DFT results

When Mn2VGa in Fm-3m is calculated with r2SCAN + spin-orbit coupling, the m_orb(Mn) for M ∥ a is 0.005 μ_B and the m_orb(V) for M ∥ a is -0.020 μ_B.